First-principles data

At the r2SCAN level, AuScO2 (R-3m) shows a per-axis rms displacement of Au atoms from equilibrium at 0 K of 0.035 Å, a per-axis rms displacement of Sc atoms from equilibrium at 0 K of 0.044 Å and a per-axis rms displacement of O atoms from equilibrium at 0 K of 0.053 Å.

At the r²SCAN+rVV10 level, Ba2BiFeS5 (Pnma) shows a per-axis rms displacement of Ba atoms from equilibrium at 0 K of 0.041 Å, a per-axis rms displacement of Bi atoms from equilibrium at 0 K of 0.037 Å, a per-axis rms displacement of Fe atoms from equilibrium at 0 K of 0.045 Å and a per-axis rms displacement of S atoms from equilibrium at 0 K of 0.056 Å.